DFT results

| Compound | Symmetry | System | Functional | Remark | Result |
|---|---|---|---|---|---|
| Y3AsS2(11-20) surface | P-3m1 | d_slab = 5.9 Å | r2SCAN+SOC | - | computed energy band gap 0.00 eV |
| Al3PdZr3Ge2 | P31m | - | MS2 | - | density of electronic states g(E) within roughly 0.4 eV on either side of the Fermi level 0.639 states/eV per atom |
| AuMgCa2(1 1 0) surface | P4/mmm | d_slab = 7.6 Å | PBEsol | doubtful | density of electronic states g(E) within roughly 0.2 eV on either side of the Fermi level 0.900 states/eV per atom |
| RhInNa2Se4 | P2/m | - | PBEsol | - | excess enthalpy over a mechanical mixture of R-3m NaRhSe2 and R-3m NaInSe2 16.95 meV per atom |